When orthorhombic Sc6Cu2Ga (Immm) is calculated with r2SCAN, the shear modulus is 36 GPa and the E-modulus is 92 GPa. When orthorhombic Ba6Cd2In (Fmmm) is calculated with LDA, the shear modulus is 11 GPa and the E-modulus is 27 GPa.